Simulation summary

WAlO4 in Cmmm, #65, [001] axis strained uniaxially by -3% | PET-OMat-S (machine-learned potential) (remark: doubtful: it relaxed to a cell whose proportions differ from the given one's by over 8%) | lowest zone-center optical phonon frequency (negative if imaginary): 155.5 cm⁻¹